Calculated properties

m-hafnia, niobium–sulfur defect pair ($\mathrm{Nb_{Hf}}$–$\mathrm{S_{O}}$), O site (3 × Hf, 2.04–2.14 Å), q = +1
functional: r²SCAN
Bader charge of one O atom 4.9 Å from the defect center: -1.34 e